Calculated properties

Ga9As8N (space group P1, no. 1); HSE; calculated band gap with spin-orbit coupling 0.67 eV
Ca8BiTa11O38 (space group P2, no. 3); r²SCANh; calculated band gap with spin-orbit coupling 3.63 eV; density 6.52 g/cm³; energy above competing phases 124 meV/atom
ordered GeSe0.875S0.125 (space group P-1, no. 2); HSE; calculated band gap with spin-orbit coupling 1.40 eV
Hg7CdZn8S16 (space group P1, no. 1); r²SCANh; calculated band gap with spin-orbit coupling 1.49 eV; density 5.89 g/cm³; energy above competing phases 48 meV/atom
BiIn24Al7N32 (space group P1); HSEsol; calculated band gap with spin-orbit coupling 1.02 eV; density 6.66 g/cm³; energy above competing phases 88 meV/atom
ordered Hg0.125Cd0.875Te (space group F-43m, no. 216); HSE; calculated band gap with spin-orbit coupling 0.98 eV
Ag16ScIn7B8S32 (space group I-4); HSE; calculated band gap with spin-orbit coupling 2.25 eV; density 4.71 g/cm³; energy above competing phases 41 meV/atom
LiAg7Mg16Ga8Te32 (space group I-42m, no. 121); HSEsol; calculated band gap with spin-orbit coupling 1.95 eV; density 4.79 g/cm³; energy above competing phases 12 meV/atom
MnSn15O32 (space group Fmmm, no. 69); r²SCANh; calculated band gap with spin-orbit coupling 2.99 eV; density 6.90 g/cm³; energy above competing phases 12 meV/atom
Na24Er7ScBr48 (space group P-1, no. 2); HSE (remark: 4f levels left out); calculated band gap with spin-orbit coupling 4.61 eV
CdZn15Si8O32 (space group P1); r²SCANh; calculated band gap with spin-orbit coupling 4.24 eV; density 4.34 g/cm³; energy above competing phases 21 meV/atom
BiCu16P15N32 (space group I-4, no. 82); r²SCANh; calculated band gap with spin-orbit coupling 1.32 eV; density 5.66 g/cm³; energy above competing phases 85 meV/atom